Computed values

Crystal	Symmetry	System	Theory	Remark	Substitutional energy [eV]
Zr2Co3Si5	C2/c	Ge substituting for Si (site 1 of 3), 1 in 20	r2SCAN	-	0.72
Hf2ZrSnSe8	P2/m	As substituting for Se (site 3 of 4), 1 in 16	rVV10	-	1.43
orthorhombic YCo$_2$Ge$_2$ (yttrium cobalt germanide)	Cmme, #67	Zn$_{\mathrm{Co}}$ (5-fold site), 1 out of 12	HSE06	-	-0.23
In6AlP6As	R3m	Ga substituting for In (site 1 of 6), 1 in 18	HSE06	-	-0.25
rhombohedral intermetallic TiCu$_2$Al$_4$	R3m, #160	Mo$_{\mathrm{Ti}}$, 1 out of 4	r2SCAN	-	0.05
MgLaSc2Pd4	R-3m	Ta substituting for Sc, 1 in 8	MS1	doubtful: it includes the strain energy of another functional's geometry	1.76
pyrite-type PbO2	Pa-3	Sn substituting for Pb, 1 in 16	PBEsol	-	-2.34
hexagonal intermetallic LaZrNi$_4$Ga$_2$	P$\bar{6}$m2, #187	Sn$_{\mathrm{Ga}}$, 1 out of 8	PET-OMAD-S (machine-learned potential)	-	0.06
monoclinic YSc$_2$In$_3$Te$_6$ (yttrium scandium indium telluride)	C2/m, #12	I$_{\mathrm{Te}}$ (site 1 of 2), 1 out of 18	optB88-vdW	doubtful: it includes the strain energy of another functional's geometry	0.08
tetragonal intermetallic Sc$_2$PdAu	P4/mmm, #123	Zr$_{\mathrm{Sc}}$, 1 out of 16	PBEsol	-	0.69
monoclinic V$_3$Mo$_3$B$_4$ (vanadium molybdenum boride)	C2, #5	Zr$_{\mathrm{V}}$ (12-fold site), 1 out of 9	LDA	doubtful: it includes the strain energy of another functional's geometry	1.47
wolframite-type scandium orthotantalate	-	Ce$_{\mathrm{Sc}}$, 1 out of 4	HSE06	doubtful: it includes the strain energy of another functional's geometry	-0.05
A15 wolfram	-	Cu$_{\mathrm{W}}$ (12-fold site), 1 out of 32	PBEsol	-	0.98
Zr2Ni12Si7	P-3	Ge substituting for Si (6-fold site), 1 in 14	SevenNet-0 (machine-learned potential)	-	0.59
BaWO4	C2/c	Ge substituting for O, 1 in 16	r2SCAN+rVV10	-	7.55
tetragonal intermetallic MgYSc$_4$	P4/mmm, #123	Hf$_{\mathrm{Y}}$, 1 out of 4	r2SCAN+SOC	-	0.28
D022 NbPd$_3$	-	Ca$_{\mathrm{Nb}}$, 1 out of 9	HSE06	-	-0.24
monoclinic intermetallic Pd$_3$Au$_8$	C2/m, #12	Hg$_{\mathrm{Au}}$ (site 3 of 4), 1 out of 24	r2SCAN+SOC	doubtful: it includes the strain energy of another functional's geometry	-0.12
ordered ReS₁.₅Te₀.₅	P1̄, triclinic	iodine replacing sulfur (IS) (site 2 of 3), 1 in 18	r2SCAN+D3(BJ)	-	2.43
cubic Ba$_2$RuInO$_6$ (barium ruthenium indium oxide)	Fm$\bar{3}$m, #225	P$_{\mathrm{O}}$, 1 out of 18	r2SCAN	not the ground state	6.00
2H-molybdenum(IV) selenide	-	Na$_{\mathrm{Mo}}$, 1 out of 8	rVV10	-	3.71
monoclinic intermetallic Ca$_4$Cu	Cc, #9	Zn$_{\mathrm{Cu}}$, 1 out of 6	r2SCAN	-	-0.44
ZrIBr2	Cmcm	S substituting for Br, 1 in 16	LDA	doubtful: it includes the strain energy of another functional's geometry	0.13
InGaAl₄Sb₆ (indium gallium aluminum antimonide)	#6	point defect Hg_In, 1 in 4	r2SCAN	doubtful	1.02